First-principles data

According to r²SCAN, the (100) facet of Mo2Ta3W (Cmmm) (4.6 Å film) has an E_surf of 2.84 J m-2. According to LDA, the (100) facet of Br2CaClIn (Cmcm) (8.5 Å film) (remark: doubtful: it includes the strain energy of another functional's geometry) has an E_surf of 0.38 J m-2. According to N12, a neutral native Ru interstitial in Cl4F2K2Ru (C2/m) (36-atom cell, from the pure elements) (remark: doubtful: it includes the strain energy of another functional's geometry) has a formation enthalpy of 2.78 eV. According to HISS, NiPTa (Pnma) has an electronic DOS in a window of about ±0.4 eV centered on the Fermi energy of 0.171 states/eV per atom. At the PBEsol level, a neutral Al-on-Mo antisite defect (next to 12 Al) in Al5Mo2Ru (P4/mmm) (32-atom cell, from the pure elements) shows a formation enthalpy of 0.81 eV. At the SevenNet-l3i5 (machine-learned potential) level, Ag4Cu10NiPt (Pm) shows a mean atomic volume of 13.7 Å³/atom. At the PBEsol level, the (001) surface of Ca3Ir2Zn3 (Cmcm) (7.4 Å film) shows an E_surf of 0.96 J m-2. According to r²SCAN, AlCa4Ga2 (R-3m) has a mean atomic volume of 27.8 Å³/atom. At the r²SCAN level, CoNi4 (I4/m) shows a formation energy per atom of 0.00 eV atom⁻¹. At the PBEsol level, Zn substituting for Ni in LaZr2NiN4 (Cmcm) (1 in 4) shows an electronic DOS in a window of about ±0.4 eV centered on the Fermi energy of 0.333 states/eV per atom. According to mBEEF, Au2ORb4 (C2/m) has a harmonic mean of the directional hole effective masses of 7.659 m_0. According to HSE06, Lu4O14TiZr3 (R-3m) has a strong-absorption onset (α = 10 μm⁻¹) of 5.015 eV, a reflectance R at λ = 589 nm of 12.69 %, a refractive index at 589 nm of 2.107, an optical extinction coefficient at a wavelength of 589 nm of 0.000, a refractive index at 193 nm of 2.459 and an optical extinction coefficient at a wavelength of 193 nm of 0.585. According to r²SCAN, the (001) facet of strontium tellurate (C2/c) (8.2 Å film) has an EA of 4.19 eV. At the SOGGA level, Mg4TeS3 (Amm2) (remark: doubtful: the cell and its end members may not have kept one structure) shows a MgTe–MgS mixing energy (P42/mnm endmembers as reference) of 32.26 meV atom⁻¹. According to PBEsol, a Sn substitutional on Si (3-fold site) in CuLa2Si2 (C2/m) (1 in 12) has an energy of substitution of 0.43 eV. According to r²SCAN+SOC, Ga2STe2 (Imm2) (remark: doubtful: it includes the strain energy of another functional's geometry) has a formation energy per atom of -0.52 eV atom⁻¹.